Computed values

compound & symmetry & theory & result & experiment \\
\hline
Ga3Bi5 & C2/m & r2SCAN+rVV10 & mass density 8.87 g cm⁻³; energy relative to competing phases 15 meV atom⁻¹; atomisation energy per atom 2.71 eV atom⁻¹; DOS at E$_{F}$ 0.18 per eV per atom & - \\
YCu3Sb3 & P4/nmm & r2SCAN+rVV10 & mass density 7.71 g cm⁻³; energy relative to competing phases 27 meV atom⁻¹; atomisation energy per atom 3.97 eV atom⁻¹; DOS at E$_{F}$ 0.26 per eV per atom & - \\
Y2Al & P63/mmc & r²SCAN & mass density 4.25 g cm⁻³; atomisation energy per atom 4.27 eV atom⁻¹; DOS at E$_{F}$ 1.053 per eV per atom & Y2Al (Pnma): density = 4.344 g/cm³ (X-ray density) \\
RuNbO$_{5}$ & No. 14 & r2SCAN+rVV10 & mass density 5.79 g cm⁻³; energy relative to competing phases 28 meV atom⁻¹; atomisation energy per atom 5.93 eV atom⁻¹ & - \\